rhombohedral LaAlO3 (space group R-3c, #167), point defect Ca_Al by DD-RSH-CAM -> nearest-neighbor Ca-O distance (charge state +1) 2.11 Å, Ca dopant offset from the lattice site at q = +1 0.09 Å, nearest-neighbor Ca-O distance (charge state 0) 2.11 Å, Ca dopant offset from the lattice site at q = 0 0.06 Å, nearest-neighbor Ca-O distance (charge state -1) 2.12 Å, Ca dopant offset from the lattice site at q = -1 0.00 Å
tetragonal PbTiO3 (space group P4mm), Ca on Pb's site by DD-RSH-CAM -> nearest-neighbor Ca-O distance (charge state 0) 2.38 Å, Ca dopant offset from the lattice site at q = 0 0.10 Å